Calculated properties

PET-OMat-S (machine-learned potential) run on Mo2Fe3Al (P4/mmm) finished: Hill shear modulus = 72.56 GPa, VRH-averaged elastic modulus E = 191.3 GPa, C11 = 212.5 GPa, C12 = 151.9 GPa, C13 = 151.7 GPa, C33 = 251.5 GPa